First-principles data

PBE+D3(BJ) run on NaHZnSiO4 in P212121, +2.25% biaxial strain in the (100) plane, other dimensions held finished: CBM effective mass = 0.44 mₑ